Calculated properties

Within LAK on r2SCAN geometries, GaSb (F-43m) with Ge on 6.25% of the Ga sites (1.1×10²¹ cm⁻³) (periodic array of neutral dopants, at the undoped r2SCAN+rVV10 lattice, no spin-orbit coupling) (remark: not checked against measurements) is found to have a spectral weight of the unfolded band at the Fermi surface of 54 %, a Ge-projected weight of the band at EF of 14 % and a projected weight of the undoped band on the atom to be replaced, at the Fermi surface of 2.9 %. F-43m GaP containing 3.9×10²⁰ cm⁻³ of Ge_P defects (1.56% of P sites) (regularly spaced neutral dopants, constrained to the pristine r2SCAN cell, no SO coupling) was studied in TASK on r2SCAN geometries (remark: not checked against measurements), where its spectral weight of the unfolded band at the Fermi surface equals 68 %, its Ge-projected weight of the band at EF equals 11 % and its projected weight of the undoped band on the atom to be replaced, at the Fermi surface equals 1.2 %. In_Mg-doped MgZnO2 (Pmc21) at 12.5% site fraction, 2.6×10²¹ In/cm³ (ordered alloy, periodic dopants in charge state q = 0, undoped lattice parameters from r2SCAN, w/o SOC) was studied in HSE06 on r2SCAN geometries (remark: not checked against measurements), where its spectral weight of the unfolded band at the Fermi surface equals 69 %, its In-projected weight of the band at EF equals 24 % and its projected weight of the undoped band on the atom to be replaced, at the Fermi surface equals 1.1 %.